formula; space group; system; method; remark; result
hydroxylated wurtzite ZnO(0001) (5.6 bridging OH/nm²); -; "band of the skeletal bend at Mo bonded to Cl and four O (mixed with the Zn-O stretch of O bonded to Mo and Zn; the higher in wavenumber of 2 such; one mode per cell) at the reacting site after the step O-H* + MoO2Cl2 → O-MoO2Cl* + HCl, computational cell 1.1 nm² in area"; DFT-PBEsol; "not checked against measurements; the slab has an unscreened polarization field; the product may have lower forms"; infrared intensity (per cell, field normal to the surface) 1.1 km/mol
amorphous InGaZnO_x (In/Ga/Zn molar ratio 2/1/1); -; "In atom (neighbours O at 2.05, 2.06, 2.13, 2.14 and 2.20 Å; nearest metal In at 3.20 Å; 2.44 Å from the defect) at interstitial H (charge +1; as a hydroxyl; nearest metals Ga at 2.3 Å, In at 2.4 Å, Ga at 2.5 Å, Ga at 2.8 Å and In at 3.0 Å)"; HSE06 on r2SCAN geometries; "such values missed their lab check, which had only other elements; a learned potential made the glass; the sign means little, as η is near 1"; "quadrupole coupling C_Q of ¹¹⁵In 122 MHz; field-gradient asymmetry η 0.89"
freestanding (001)-oriented HfO2 thin film 6 cation layers thick, cut from the ferroelectric orthorhombic Pca2_1 phase; -; polar axis c, with 1 × (3 O replaced by 2 N) on each face per 26 Å² cell, faces named by its polarization as cut; r2SCAN+rVV10; "not checked against measurements; the film left that phase as it relaxed, and what it became depends on the search"; "change from the bulk in the spacing between cation layers 1 and 2 (counted from the polarization's positive face) -3.9 %; change from the bulk in the spacing between cation layers 2 and 3 (counted from the polarization's positive face) 3.1 %; change from the bulk in the spacing between cation layers 3 and 4 (counted from the polarization's positive face) 3.8 %; change from the bulk in the spacing between cation layers 4 and 5 (counted from the polarization's positive face) 2.7 %; change from the bulk in the spacing between cation layers 5 and 6 (counted from the polarization's positive face) -11.2 %"
Re at the Σ13 (431)[-111] symmetric tilt grain boundary in bcc Mo; -; substituting for Mo 1.7 Å from the boundary plane, one solute atom per 1.01 nm²; DFT-r2SCAN; this method missed its lab check; segregation energy from a substitutional site in bulk Mo (negative if bound) -0.08 eV
the aqueous cleavage of the Si-O bond of SiH2(OH)-OSiH3 (a cluster model of hydrogen silsesquioxane) by water; -; 3 further explicit waters, in pure water, associative path; LC-ωPBE-D3(BJ)/SMD//B3LYP-D4; this method missed its lab check; "Gibbs energy of the reactant complex relative to the separated reactants (25 °C) 16.4 kJ/mol; Gibbs energy of the intermediate relative to the separated reactants (adduct, 25 °C) 84.9 kJ/mol; Gibbs energy of the product complex relative to the separated reactants (25 °C) 25.4 kJ/mol"
Zr(cyclo[CCHCHCHCH])(CH3)2Cp adsorbed on Si-terminated ZrSi2(021) (axes c < a < b); -; -; RPBE//rev-vdW-DF2; the same calculation in rev-vdW-DF2 missed its lab check; formation energy (against Zr(s), CH4(g) and H2(g)) 12.96 eV
amorphous InGaZnO4 (cooled at 270 K/ps); -; "O atom (bonded to 3 In and 1 Ga; 3.56 Å from the defect) at interstitial H (charge -1; as a hydroxyl; nearest metals Ga at 2.4 Å, In at 2.5 Å, Zn at 2.6 Å, In at 2.7 Å and Zn at 2.7 Å)"; HSE06 on r2SCAN geometries; "such values missed their lab check; a learned potential made the glass; it may ionize in a larger cell; metals trap two of the electrons, and in HSE06 such forms are almost never as stable as charge +1; includes a lasting rearrangement of the glass"; quadrupole coupling C_Q of ¹⁷O -3.01 MHz
pair of neutral Ag and W atoms in vacuum; -; lowest state found, referenced to the free atoms; scalar-relativistic Hartree-Fock; not checked against measurements; "interaction energy (0.9 Å apart) 411.8 eV; interaction energy (1 Å apart) 252.8 eV"
gas-phase dissociation RuCpCl(CO) → RuCl(CO) + Cp; -; -; B2GP-PLYP-D3(BJ)//ωB97X-D3(BJ); "not checked against measurements; a ground state's spin is unsure"; bond dissociation energy at 0 K 4.45 eV
β-Ga2O3; C2/m; vacancy of O next to a vacancy of O, on the O site with 3 Ga neighbours at a mean 1.91 Å and the O site with 3 Ga neighbours at a mean 1.87 Å, net spin 0 μB at charge +2 and 1 μB at charge +1; DFT-HSE06; "one charge is never the lowest (negative U); the host also self-traps holes; from an extrapolated curve; such barriers missed their lab check, and real ones can be far lower"; Marcus capture barrier (hole capture at charge +1) 0.93 eV
a-SiO2 with a surface OH coverage of 4.1 per nm²; -; "reaction [C2H3O2]* + Zr(NMe2)4 → NMe2* + [C2H3O2]Zr(NMe2)3 (Zr(NMe2)4 = tetrakis(dimethylamido)zirconium) at a full inhibitor layer of acetic acid (bound by AcOH + OH* → C2H3O2* + H2O; 3.4 per nm²), less one molecule per cell,, 10 Pa gas pressure, 1.45 nm² cell"; transition-state theory on optB88-vdW//r2SCAN+rVV10; "not checked against measurements; an unconfirmed saddle; one patch of a glass that a learned potential made; the slab has a lower form; with estimated vibrations"; log10 of the rate constant of the reaction from the adsorbed state in s⁻¹ (250 °C) 10.3
aqueous [Sc(SO4)(H2O)5]⁺; -; "pentagonal bipyramidal, singlet, ligand bound by 2 sulfuryl O; ligand, in any protonation state: sulfate"; ωB97M-V/SMD//B3LYP-D4 with no outer waters; -; "HOMO energy -10.399 eV; LUMO energy (may be a diffuse state) 0.363 eV; continuum solvation energy -580.6 kJ/mol; dipole moment (about the center of mass) 30.63 D"
In-substituted 3C-SiC (F-43m) at a doping level of 1.5×10²¹ atoms/cm³ (3.12% of C lattice positions); -; periodically doped with neutral impurities, r2SCAN cell parameters from before doping, excluding SOC; TASK on r2SCAN geometries; not checked against measurements; "magnetic moment per dopant 1 μB; magnetic moment on In 0.28 μB; magnetic moment on In's neighbors 0.19 μB"
loss of one H atom from adsorbed CH3CH to the surface, forming CH3C* and H*, on Si-terminated WSi2(112) in the tetragonal phase; -; -; harmonic transition-state theory on RPBE//rev-vdW-DF2; the surface itself rearranges; "log10 of the forward rate constant in s⁻¹ (200 °C) 5.6; log10 of the forward rate constant in s⁻¹ (300 °C) 7.0; log10 of the forward rate constant in s⁻¹ (400 °C) 7.9"
LaCu4P3; P4/nmm; r2SCAN lattice parameters and atomic positions; LAK; -; "product ρλ of resistivity and mean free path (constant mean free path, along a) 31.3 ×10⁻¹⁶ Ω m²; product ρλ of resistivity and mean free path (constant mean free path, along c) 41.4 ×10⁻¹⁶ Ω m²; product ρλ of resistivity and mean free path (constant mean free path, from the conductivity's mean over directions) 34.1 ×10⁻¹⁶ Ω m²"
pair of neutral In and Ba atoms in vacuum; -; lowest electronic state found, head-on collision, vs. center-of-mass energy; scalar-relativistic ωB97M-V; not checked against measurements; "distance of closest approach (at 1 eV) 2.549 Å; distance of closest approach (at 3 eV) 2.295 Å; distance of closest approach (at 10 eV) 1.945 Å; distance of closest approach (at 30 eV) 1.620 Å; distance of closest approach (at 100 eV) 1.276 Å; distance of closest approach (at 300 eV) 1.005 Å"
gas-phase reaction AlMe2(NHtBu) → AlMe2(NH2) + Me2C=CH2; -; -; transition-state theory on CCSD(T)//PBE0-D3(BJ); not checked against measurements; "log10 of the high-pressure rate constant in s⁻¹ (200 °C) -20.4; log10 of the high-pressure rate constant in s⁻¹ (300 °C) -14.4; log10 of the high-pressure rate constant in s⁻¹ (400 °C) -10.2"
reaction HI* → H* + I* on Al/Ni-terminated NiAl(110) precovered with 10.7 O per nm²; -; slab area 0.94 × 10⁻¹⁴ cm² per cell; optB88-vdW//rev-vdW-DF2; "the same calculation in rev-vdW-DF2 missed its lab check on clean surfaces' barriers; the surface itself rearranges; the saddle is mainly another motion than the bond's breaking"; reverse activation barrier from the separately adsorbed products 1.41 eV
3-layer stack of H-MoTe2 in AbA BcB CaC stacking; -; stacking listed bottom to top, anions in uppercase; optB86b-vdW; not checked against measurements; calculated band gap 0.91 eV
pair of neutral Sb atoms in vacuum; -; lowest-energy electronic state found; scalar-relativistic r2SCAN; -; highest occupied orbital energy (2.4 Å apart) -6.18 eV
clean Y2O3(111) surface of the bixbyite phase; -; reaction YCl3(TMEDA)* + 3 H* (on O) → Y vacancy holding 3 H + YCl3(TMEDA)(g) (TMEDA = tetramethylethylenediamine) at a top Y atom (originally bonded to 5 O), periodic surface cell, 1.94 nm² in area; ωB97M-V//r2SCAN+rVV10; "not checked against measurements; a state may be metastable"; desorption energy of the etch product 4.74 eV
antipolar Pbca-Hf0.5Zr0.5O2 with 6.25% of the host cations replaced by titanium; -; coherent with the (111) plane of the polar phase at 0% biaxial strain, in its own most stable orientation, one SQS supercell (Hf15Zr15Ti2O64); DFT-PBEsol; not checked against measurements; "shortest edge of the pseudocubic cell 4.995 Å; middle edge of the pseudocubic cell 5.046 Å; longest edge of the pseudocubic cell 5.224 Å"
reaction chd* → cyclo[CH2CHCHCHCHCH]* + H* on Ru(0001) precovered with 9.8 O per nm²; -; 1.02 nm² cell, chd: 1,3-cyclohexadiene; optB88-vdW//rev-vdW-DF2; "the same calculation in rev-vdW-DF2 missed its lab check on clean surfaces' barriers; the layer rearranges into a higher form than its reference, and a lower one may exist"; activation barrier from the adsorbed reactant 0.42 eV
pair of neutral Li and Kr atoms in vacuum; -; lowest electronic state found, head-on collision, vs. center-of-mass energy; scalar-relativistic r2SCAN; not checked against measurements; "distance of closest approach (at 1 eV) 1.961 Å; distance of closest approach (at 3 eV) 1.663 Å; distance of closest approach (at 10 eV) 1.344 Å; distance of closest approach (at 30 eV) 1.039 Å; distance of closest approach (at 100 eV) 0.710 Å; distance of closest approach (at 300 eV) 0.4883 Å"